Compound	Space group	Method	Remark	Mixing enthalpy with respect to P4/mmm BaCuO2 and P4/mmm BaCuS2 [meV per atom]
Ba2Cu2S3O	Fmmm	HSE06	doubtful: the cell and its end members may not have kept one structure	95.84
Ba2Cu2SO3	Fmmm	SevenNet-0 (machine-learned potential)	doubtful: the cell and its end members may not have kept one structure	82.73